gaseous MoCl4(NCMe)2, name: bis(acetonitrile)tetrachloromolybdenum
functional: G0W0@ωB97X-D3(BJ)//ωB97X-D3(BJ)
remark: not checked against measurements
binding energy of occupied level 1 (counted from the highest, with levels of like energy grouped): 8.1 eV
binding energy of occupied level 2 (counted from the highest, with levels of like energy grouped): 9.3 eV
binding energy of occupied level 3 (counted from the highest, with levels of like energy grouped): 9.8 eV
binding energy of occupied level 4 (counted from the highest, with levels of like energy grouped): 10.3 eV
binding energy of occupied level 5 (counted from the highest, with levels of like energy grouped): 10.6 eV
binding energy of occupied level 6 (counted from the highest, with levels of like energy grouped): 11.1 eV

gaseous Zn(dmp)2, name: bis(3-dimethylaminopropyl)zinc
functional: G0W0@ωB97X-D3(BJ)//ωB97X-D3(BJ)
remark: not checked against measurements
binding energy of occupied level 20 (counted from the highest, with levels of like energy grouped): 15.7 eV
binding energy of occupied level 21 (counted from the highest, with levels of like energy grouped): 16.3 eV
binding energy of occupied level 22 (counted from the highest, with levels of like energy grouped): 16.5 eV
binding energy of occupied level 23 (counted from the highest, with levels of like energy grouped): 18.3 eV
binding energy of occupied level 24 (counted from the highest, with levels of like energy grouped): 18.4 eV
binding energy of occupied level 25 (counted from the highest, with levels of like energy grouped): 19.9 eV

product complex of the gas-phase protolysis Rh(EtCp)(cod) + HI → Rh(cod)I + EtCpH, singlet; EtCpH: 1-ethylcyclopentadiene, cod: 1,5-cyclooctadiene
functional: ωB97X-D3(BJ)
entropy at 298 K and 1 bar relative to the separated reactants: -156.9 J/(mol K)
total Hirshfeld charge on the first reactant's atoms: 0.29 e

cubic tungsten (Im-3m), Ar at a vacancy trap site, p(Ar) = 1 bar, vacancies in thermal equilibrium, compound formation neglected
functional: PBEsol on rescaled r2SCAN geometries
remark: not checked against measurements
log10 of the solubility in Ar atoms per host atom (100 °C): -127.2
log10 of the solubility in Ar atoms per host atom (400 °C): -73.3
log10 of the solubility in Ar atoms per host atom (800 °C): -48.2

amorphous In-Ga-Zn oxide (In:Ga:Zn = 3:1:2), Zn atom (bonded to 4 O; 3.60 Å from the defect) at an O vacancy (charge +2; the missing O was bonded to 1 In, 2 Ga and 1 Zn; nearest metals Zn at 2.2 Å, Ga at 2.3 Å, Ga at 2.4 Å, In at 2.5 Å and Zn at 3.4 Å)
functional: LAK on r2SCAN geometries
remark: such values missed their lab check; a learned potential made the glass
quadrupole coupling C_Q of ⁶⁷Zn: -20.6 MHz

exit-channel complex of the gas-phase ligand exchange InCl₃ + Al(N(CH₃)₂)3 → In(N(CH₃)₂)Cl₂ + Al(N(CH₃)₂)2Cl, singlet spin state
functional: r2SCAN-D4//ωB97X-D3(BJ)
remark: not checked against measurements
enthalpy at 298 K relative to the separated reactants: -239.6 kJ/mol

amorphous mixed oxide of indium, gallium and zinc in the atomic proportions 1:4:1, O atom (bonded to 1 In and 2 Ga; 3.49 Å from the defect) at an O vacancy (charge 0; the missing O was bonded to 3 Ga; nearest metals Ga at 1.4 Å, Ga at 1.7 Å, Ga at 2.4 Å, Ga at 3.5 Å and In at 3.6 Å)
functional: LAK on r2SCAN geometries
remark: such values missed their lab check; a learned potential made the glass
quadrupole coupling C_Q of ¹⁷O: 3.68 MHz

Al(CH₃)₃* → Al(CH₃)₂* + CH₃* over NiAl(110) terminated by Al and Ni, acac precoverage 2.4 nm⁻², 1.64 nm² cell, acac: acetylacetonate
functional: harmonic transition-state theory on r2SCAN+rVV10//rev-vdW-DF2
remark: the same calculation in rev-vdW-DF2 missed its lab check on clean surfaces' barriers
log10 of the backward rate constant in s⁻¹ (300 °C, per site at unit coverages): 4.8

Si(110), with one H on each top Si atom, ordered monolayer of the alkene C14H28 (Si-H* + R-CH=CH2 → Si-CH2CH2R*, R = dodecyl), 4.79 molecules per nm², 2 per cell
functional: rev-vdW-DF2
number of gauche bonds in the tails: 0 per cell
mean number of bonds to the surface: 1 per molecule
mean bond length from the molecule's C to the surface's Si: 1.92 Å

a Si dangling bond (backed by three N) near the interface of Si3N4 on GaN(1-100), 4.5 Å into the amorphous Si3N4 from interface 1, total charge 0, reaction: Si• + H2 → Si-H + H
functional: HISS
remark: one path at one site in one model; not checked against measurements
reaction energy from separated reactants to separated products: 0.59 eV

IrF₂ on the (100) surface of iridium
functional: rev-vdW-DF2
remark: this method missed its lab check; some starts fell apart, so it may be short-lived
formation energy (against Ir(s), HF(g) and H2(g)): 0.49 eV

Al2O3 on As-terminated In0.5Ga0.5As(001), As dangling bond (backed by one As, one Ga and one In) with S in place of the As (charge 0; 1.3 Å into the In0.5Ga0.5As from the interface; nearest its centre are S at 0.0 Å, As at 2.4 Å and Ga at 2.5 Å) in a stack
functional: PBEsol on HSE06 geometries
remark: atoms' shifts narrowly missed their lab check; one small model of the interface; the alloy is an ordered stand-in
initial-state O 1s binding-energy shift caused by the defect (one atom 4.0 Å from the defect's centre): -0.04 eV
initial-state Ga 2p binding-energy shift caused by the defect (one atom 4.1 Å from the defect's centre): 0.00 eV
initial-state As 3d binding-energy shift caused by the defect (mean over 2 atoms 4.2 Å from the defect's centre): 0.00 eV
initial-state Al 2p binding-energy shift caused by the defect (one atom 4.2 Å from the defect's centre): -0.02 eV
initial-state In 3d binding-energy shift caused by the defect (one atom 4.2 Å from the defect's centre): -0.01 eV
initial-state O 1s binding-energy shift caused by the defect (mean over 2 atoms 4.3 Å from the defect's centre): -0.06 eV

cubic indium oxide, Ir substitutional on In, charge +3, spin 3/2, on the In site with 6 O at a mean 2.18 Å, about S6 symmetry, nucleus: In with 6 O at 2.11 to 2.27 Å, 3.88 Å from the atom with the most spin, mean of 6 alike
functional: PBEsol on HSE06 geometries
quadrupole coupling eQVzz/h of ¹¹⁵In: -140 MHz
net spin on the atom (in its Voronoi cell): 0.002 electrons

wurtzite GaN (P63mc), As on N's site next to Fe on Ga's site, charge 0, spin 5/2, about C3v symmetry, nucleus: Ga with 4 N at 1.94 to 1.96 Å, 3.22 Å from the atom with the most spin, mean of 6 alike
functional: PBEsol on HSE06 geometries
remark: the isotropic part lacks core polarization
isotropic ⁶⁹Ga hyperfine coupling a: 11.9 MHz
axial ⁶⁹Ga hyperfine coupling b (A∥ = a + 2b): 1.14 MHz

cubic boron nitride (F-43m), Ni substitutional on B, charge -1, spin 1, about Cs symmetry, nucleus: N with 3 B at 1.49 to 1.51 Å and 1 Ni at 1.81 Å, 1.81 Å from the atom with the most spin
functional: PBEsol on HSE06 geometries
isotropic ¹⁴N hyperfine coupling a: 3.26 MHz
axial ¹⁴N hyperfine coupling b (A∥ = a + 2b): 3.72 MHz
quadrupole coupling eQVzz/h of ¹⁴N: -1.27 MHz
net spin on the atom (in its Voronoi cell): 0.131 electrons

m-hafnium oxide, pair made of a Zr substitutional on Hf and Cu in an interstitial position, charge +2, spin 1/2, about C1 symmetry, nucleus: Cu with 4 O at 1.90 to 1.91 Å and 2 Hf at 2.55 Å, part of the defect and with the most spin
functional: PBEsol on HSE06 geometries
remark: transition-metal guests' couplings missed their lab check; the orbital term is left out, and may be large
axial ⁶³Cu hyperfine coupling b (A∥ = a + 2b): -204 MHz

cubic cobalt disilicide (Fm-3m), random substitution of cobalt by argon, c = 2.9/100 per lattice site, or 9% relative to Co sites only
functional: PBEsol
remark: many defects may have changed form on relaxing
density of states at the Fermi level: 0.26 states/(eV atom)

amorphous In-Zn oxide (In:Zn = 1:5), In atom (bonded to 4 O; 3.93 Å from the defect) at an O vacancy (charge 0; the missing O was bonded to 2 In and 2 Zn; nearest metals In at 1.2 Å, Zn at 2.0 Å, In at 2.5 Å, Zn at 2.7 Å and Zn at 3.6 Å)
functional: LAK on r2SCAN geometries
remark: such values missed their lab check, which had only other elements; a learned potential made the glass
quadrupole coupling C_Q of ¹¹⁵In: -173 MHz

H interstitial in amorphous In-Ga-O (In:Ga = 1:1), site average
functional: HISS + transition-state theory with r2SCAN prefactors
remark: a learned potential made the glass; not checked against measurements; in r2SCAN it would probably ionise first at some sites
log10 of the lowest-barrier hop's rate per second (charge -1, H moves among the metals, at 100 °C): 0.7

an O vacancy in amorphous In-Sn oxide (In:Sn = 9:1)
functional: HSE06
remark: a learned potential made the glass; probably too shallow; leaves out levels buried in the valence band; some of its traps are shallow in r2SCAN, and may ionise in a larger cell
standard deviation over sites of the filled Kohn-Sham defect level (charge 0): 0.34 eV

cubic yttrium oxide, oxygen–yttrium divacancy, charge 0, spin 1/2, on the Y site with 6 O at a mean 2.28 Å, about C1 symmetry, nucleus: O with 3 Y at 2.12 to 2.22 Å, 3.28 Å from the atom with the most spin
functional: r2SCAN on HSE06 geometries
remark: this charge is never the stable one; in a test radical the isotropic part was over 25% off the all-electron value
isotropic ¹⁷O hyperfine coupling a: -5.71 MHz
axial ¹⁷O hyperfine coupling b (A∥ = a + 2b): -6.44 MHz

the reaction Ru(acac)2(CO)2* → Ru(CH3C(O)CHC(CH2)O)(acac)(CO)2* + H* on Ru(0001) precovered with 5.7 NH per nm², 1.59 nm² cell, acac: acetylacetonate
functional: RPBE//rev-vdW-DF2
remark: any barrier to entering the layer is left out
energy of the transition state relative to the gas-phase reactant: 1.48 eV

wurtzite AlN (P63mc), C on N's site next to S on N's site, charge +1, Cs symmetry, local vibrational mode: the only one, in a phonon gap
functional: HSE06 at r2SCAN's lattice
remark: its lab check passed, but had no case like this
harmonic wavenumber: 591 cm-1

AlSb (F-43m), (111) surface, 21.4 Å slab, relaxed in the 1×1 cell, cut between atomic planes 2.67 Å apart, with Al outermost on one side and Sb on the other, on the side cut with Sb outermost, for the outermost Sb atom
functional: r2SCAN
remark: the clean faces are a reconstruction, which may need heat to form; may depend on the slab's thickness
outward displacement from the bulk site: -0.07 Å
lateral displacement from the bulk site: 0.00 Å
Bader charge: -1.38 e
shortest Sb-Al distance: 2.642 Å
atomic magnetic moment: 0.24 μB

C_N substitutional defect near the SiO₂/GaN interface, polar-face model, 3.9 Å into the GaN from its (0001) gallium-face interface with SiO₂ (interface 1)
functional: HSE06
remark: one site in one model; this method missed its lab check
transition level above valence band of GaN (+1/0): 0.14 eV
transition level above valence band of GaN (0/-1): 0.87 eV

MgO(100), initially bare, with O swapped for 2 F at 0.7 nm⁻², recoil ejection of F from the surface, PKA: F with 5 F–Mg bonds to the surface, depth from topmost atom: 1.86 Å, direction: outward normal, cell: 1.41 nm², temperature: 0 K
functional: r2SCAN
mean length of its F-Mg bonds to the surface (before the kick): 2.16 Å
Bader charge of the kicked F (before the kick): -0.92 e
mean Bader charge of the Mg bonded to it (before the kick): 1.68 e

Mn/Pt(100), single adatom at a close-packed step
functional: transition-state theory on r2SCAN+rVV10
remark: this method missed its lab check on barriers
rate per path of hopping along the step's foot (25 °C): 1000 s⁻¹
rate per path of hopping along the step's foot (100 °C): 89000 s⁻¹
rate per path of hopping along the step's foot (250 °C): 1.5e+07 s⁻¹
rate per path of hopping along the step's foot (400 °C): 2.5e+08 s⁻¹

loss of the CH₃CH(CH₃)NCHCHNC(CH₃)CH₃ ligand from Ni(CH₃CH(CH₃)NCHCHNC(CH₃)CH₃)* to the Ni(111) surface, leaving Ni*
functional: harmonic transition-state theory on r2SCAN+rVV10//rev-vdW-DF2
remark: the same calculation in rev-vdW-DF2 missed its lab check on barriers; DFT didn't follow the whole path
log10 of the forward rate constant in s⁻¹ (200 °C): 1.9
log10 of the forward rate constant in s⁻¹ (300 °C): 3.6
log10 of the forward rate constant in s⁻¹ (400 °C): 4.7
log10 of the backward rate constant in s⁻¹ (300 °C, per site at unit coverages): 6.5

monoclinic zirconia, Mo substitutional on Zr, charge +1, spin 1/2, about C1 symmetry, nucleus: O with 3 Zr at 2.17 to 2.29 Å, 1 Mo at 2.19 Å and 1 O at 2.43 Å, 2.19 Å from the atom with the most spin
functional: HSE06
isotropic ¹⁷O hyperfine coupling a: 1.91 MHz
axial ¹⁷O hyperfine coupling b (A∥ = a + 2b): -2.41 MHz
quadrupole coupling eQVzz/h of ¹⁷O: -2.00 MHz
field-gradient asymmetry η: 0.51
net spin on the atom (in its Voronoi cell): 0.007 electrons
net p spin on the atom (in its PAW sphere): -0.003 electrons

clean TiN(100) surface, one impact of a neutral 25 eV Ar atom, θ = 0°, impact point 0.1 Å from the topmost atom, N, trajectory 0.10 Å from top-level N and 0.10 Å from Ti lying 2.2 Å beneath the top, T = 0 K, depth measured downward from the host's top atom, negative above it
functional: r2SCAN molecular dynamics
remark: one trajectory, not a mean
distance from the projectile to its nearest atom (at 54.3 fs): 2.35 Å
distance from the projectile to its nearest atom (at 70.4 fs): 2.72 Å
distance from the projectile to its nearest atom (at 83.9 fs): 3.04 Å
distance from the projectile to its nearest atom (at 97.6 fs): 3.39 Å
distance from the projectile to its nearest atom (at 124 fs): 3.72 Å
distance from the projectile to its nearest atom (at 138.6 fs): 3.78 Å

a free-standing (001) film of 6 cation layers cut from monoclinic (P21/c) ZrO2, 2×1 cell, bare, doped with 2 Lu for Zr and 1 O vacancy per 54 Å² cell, dopants in the middle layers
functional: LDA on r2SCAN+rVV10 geometries
remark: not checked against measurements; the doped film is only metastable
solution energy (taking up bixbyite Lu2O3 and giving off monoclinic ZrO2): 0.421 eV per Lu
magnitude of the change on doping in the vacuum-level step: 0.08 eV

(101)-oriented α-cristobalite SiO₂ with a single-silanol surface concentration of 4.9 × 10¹⁴ cm⁻², surface O atom (bonded to Si, and to Si of the adsorbate; accepting an H bond from O; 0.1 Å above the adsorbate-free surface's top heavy atom) beside the adsorbed product of the step O-SiH(NMe2)2* + O3 → O-Si(NMe2)2(OOOH)* (earlier: SiH(NMe2)3 binds at O-H and loses NMe2 as HNMe2), coverage 0.61 × 10¹⁴ cm⁻²
functional: r2SCAN on r2SCAN+rVV10 geometries
remark: the product may have lower forms
Bader charge of O (ground state): -1.62 e
Bader charge of O (with the core hole, counting its charge): -0.91 e